DFT results

HSE06 run on tetragonal CHf2InTi (P4/mmm) finished: lowest q = 0 optical phonon frequency ν_opt (minus sign if imaginary) = 124.3 1/cm